Computed values

## KLaF4 (potassium lanthanum tetrafluoride) (space group P4/mmm)
PBEsol results
share of the other modes' expansion at 300 K that stiffening modes cancel, by PBEsol: 1 %